Computed values

- [Ce(C2H5O7P2)(OH)(H2O)5]- in aqueous media, square antiprismatic, doublet, ligand bound by 2 phosphoryl O, protonated at alcohol O and phosphoryl O; ligand, in any protonation state: 1-hydroxyethane-1,1-diphosphonate: B3LYP-D4/C-PCM with no outer waters shortest bond length from Ce to the ligand's phosphoryl O 2.388 Å, longest bond length from Ce to the ligand's phosphoryl O 2.395 Å, cerium–hydroxide bond length 2.383 angstrom, shortest Ce–O(aqua) bond length 2.602 angstrom, maximum Ce–O(water) bond length 2.923 angstrom